crystal	symmetry	case	method	remark	result
La2Cu2GeSn	P-6m2	(11-20) facet, 8.8 Å film	r2SCAN+SOC	doubtful	density of states within about 0.2 eV of the Fermi level 0.372 states/eV per atom
LaPdNi4 intermetallic	Cmmm	V_Ni⁰ defect (8-fold site), 36-atom cell, from the pure elements	r2SCAN	doubtful: a label or description may not fit the structure that was computed	defect formation energy 1.62 eV